Calculations on CrV4W [P4/mmm] with DFT-HSE06 yield a density of states within about 0.2 eV of the Fermi level of 0.976 states/eV per atom.

Calculations on AlIr2SrTa [I-4m2] (on the lattice of SrHfIr2Al) with DFT-HSE06 yield a density of states within about 0.2 eV of the Fermi level of 0.520 states/eV per atom.

With DFT-HSE06, we obtain for W3Ru [Pm-3n] a density of states within about 0.2 eV of the Fermi level of 0.654 states/eV per atom.

With DFT-PBEsol, we obtain for CuGaAl [P4/nmm] a density of states within about 0.2 eV of the Fermi level of 0.284 states/eV per atom, a shear modulus (Hill average) of 49.72 GPa, a Young's modulus (Hill average) of 127.7 GPa, a Drude plasma energy (mean over directions) of 7.891 eV, a Drude plasma energy (in the basal plane) of 8.041 eV and a Drude plasma energy (along c) of 7.583 eV.

With DFT-r2SCAN, we obtain for In3V4 [P6/mmm] (remark: not the ground state; doubtful) a density of states within about 0.2 eV of the Fermi level of 1.045 states/eV per atom, a shear modulus (Hill average) of 29.09 GPa, a Young's modulus (Hill average) of 80.70 GPa, an elastic constant C11 of 144.3 GPa, an elastic constant C12 of 135.4 GPa and an elastic constant C13 of 67.13 GPa.

Calculations on HfZr3CN3 [Pmm2] with DFT (LDA) (remark: doubtful: the k-mesh, or the interpolation on it, may be too coarse) yield a density of states within about 0.2 eV of the Fermi level of 0.307 states/eV per atom.

With DFT-HSE06, we obtain for CTiZr [C2/m] a density of states within about 0.2 eV of the Fermi level of 0.496 states/eV per atom.

Calculations on face-centered cubic palladium (+1.6% biaxial strain in the (110) plane, other dimensions held) with LAK yield a density of states within about 0.2 eV of the Fermi level of 2.420 states/eV per atom, a mean Fermi velocity of 2.495 10⁵ m/s, a Drude plasma energy (mean over directions) of 6.321 eV, a resistivity times mean free path, ρλ (mean over directions) of 5.461 10⁻¹⁶ Ω m², an energy relative to the unstrained cell of 7.204 meV/atom and a mean in-plane stress, positive in tension of 4.113 GPa. Experiment gives unstrained Pd (Fm-3m) a plasma energy of 5.5 eV.

Calculations on Al2AsGa2Sb3 [P3m1] (+1% biaxial strain in the (11-20) plane) with DFT-r2SCAN yield a density of states within about 0.2 eV of the Fermi level of 0.023 states/eV per atom, an energy relative to the unstrained cell of 2.105 meV/atom and a mean in-plane stress, positive in tension of 1.209 GPa.

With DFT-PBEsol, we obtain for Co3MoRu3Ti [P4mm] a density of states within about 0.2 eV of the Fermi level of 1.136 states/eV per atom, a shear modulus (Hill average) of 132.2 GPa, a Young's modulus (Hill average) of 342.5 GPa, an elastic constant C11 of 389.8 GPa, an elastic constant C12 of 224.2 GPa and an elastic constant C13 of 223.1 GPa.

Calculations on La3Zn2 [I4/mmm] with DFT-HSE06 yield a density of states within about 0.2 eV of the Fermi level of 0.674 states/eV per atom.

With DFT (LDA), we obtain for Ti4RhPd [P4/mmm] (-3% biaxial strain in the (001) plane) a density of states within about 0.2 eV of the Fermi level of 0.686 states/eV per atom.

Calculations on PdS2V [P-6m2] with DFT-PBEsol yield a density of states within about 0.2 eV of the Fermi level of 0.537 states/eV per atom, a mean Fermi velocity of 3.213 10⁵ m/s, a shear modulus (Hill average) of 60.78 GPa, a Young's modulus (Hill average) of 158.1 GPa, an elastic constant C11 of 187.3 GPa and an elastic constant C12 of 60.60 GPa.

Calculations on Au2Cd2La [I4/mmm] with DFT-r2SCAN yield a density of states within about 0.2 eV of the Fermi level of 0.503 states/eV per atom, a Drude plasma energy (mean over directions) of 5.670 eV, a Drude plasma energy (in the basal plane) of 5.940 eV, a Drude plasma energy (along c) of 5.089 eV, a resistivity times mean free path, ρλ (mean over directions) of 12.00 10⁻¹⁶ Ω m² and a resistivity times mean free path, ρλ (in the basal plane) of 11.18 10⁻¹⁶ Ω m².

Calculations on S3Sc2Y [P-3m1] with PBEsol+SOC yield a density of states within about 0.2 eV of the Fermi level of 0.464 states/eV per atom.

With optB86b-vdW, we obtain for SrPdZn4 [P-6m2] a density of states within about 0.2 eV of the Fermi level of 0.531 states/eV per atom.

With HISS, we obtain for HfIr6Ru [P4/mmm] a density of states within about 0.2 eV of the Fermi level of 0.534 states/eV per atom.

Calculations on YTiPt4Al2 [P-6m2] (on the lattice of YScPt4Al2) with DFT (LDA) yield a density of states within about 0.2 eV of the Fermi level of 0.652 states/eV per atom.

With DFT-HSE06, we obtain for Al2TaW [Cmmm] a density of states within about 0.2 eV of the Fermi level of 0.533 states/eV per atom and a mean Fermi velocity of 6.132 10⁵ m/s.

With rev-vdW-DF2, we obtain for CuPd2Sc3 [P4/mmm] (remark: doubtful: the average over energy may be far from the value at the Fermi level itself, and can even change the other way) a density of states within about 0.2 eV of the Fermi level of 0.761 states/eV per atom.

With DFT-HSE06, we obtain for CaGa2NiPt [I-4m2] a density of states within about 0.2 eV of the Fermi level of 0.317 states/eV per atom.

With DFT-PBEsol, we obtain for D022 TaAl3 [I4/mmm] (-1% biaxial strain in the (100) plane) a density of states within about 0.2 eV of the Fermi level of 0.165 states/eV per atom, a mean Fermi velocity of 3.286 10⁵ m/s, an energy relative to the unstrained cell of 2.874 meV/atom and a mean in-plane stress, positive in tension of -2.991 GPa.

Calculations on CrIr3 [Pm-3m] (-0.75% biaxial strain in the (110) plane) with DFT-r2SCAN yield a density of states within about 0.2 eV of the Fermi level of 0.651 states/eV per atom, a mean Fermi velocity of 6.046 10⁵ m/s, a spin polarisation near the Fermi level of 41.61 %, a largest spin moment on one atom of 2.362 μB, an energy relative to the unstrained cell of 3.546 meV/atom and a mean in-plane stress, positive in tension of -5.615 GPa.

Calculations on vanadium monophosphide (VP) [Cmcm] with DFT-PBEsol yield a density of states within about 0.2 eV of the Fermi level of 0.650 states/eV per atom and a mean Fermi velocity of 2.902 10⁵ m/s.

With LDA+SOC, we obtain for C4GeSi3Sn2 [P3m1] a density of states within about 0.2 eV of the Fermi level of 0.105 states/eV per atom.

With DFT-HSE06, we obtain for AlC4HfTa2 [Pmmm] a density of states within about 0.2 eV of the Fermi level of 0.167 states/eV per atom.

With rVV10, we obtain for CuS3Sn [R-3] a density of states within about 0.2 eV of the Fermi level of 0.761 states/eV per atom.

With DFT-PBEsol, we obtain for MnPt2Sc [I4/mmm] (on the lattice of TiMnPt2) a density of states within about 0.2 eV of the Fermi level of 0.540 states/eV per atom, a mean Fermi velocity of 3.997 10⁵ m/s, a spin polarisation near the Fermi level of -41.90 % and a largest spin moment on one atom of 3.555 μB.

Calculations on CuHfPt2 [I4/mmm] with TM yield a density of states within about 0.2 eV of the Fermi level of 0.364 states/eV per atom and a mean Fermi velocity of 5.920 10⁵ m/s.

Calculations on Ru2AgCu3 [Amm2] (at 6 GPa) with WC yield a density of states within about 0.2 eV of the Fermi level of 1.182 states/eV per atom.

With DFT-PBEsol, we obtain for Mo2Ti3 [R-3m] (+2% biaxial strain in the (0001) plane) a density of states within about 0.2 eV of the Fermi level of 1.278 states/eV per atom, an energy relative to the unstrained cell of 11.09 meV/atom and a mean in-plane stress, positive in tension of 5.614 GPa.

Calculations on SiTi2 [P-62m] with DFT (LDA) yield a density of states within about 0.2 eV of the Fermi level of 0.605 states/eV per atom.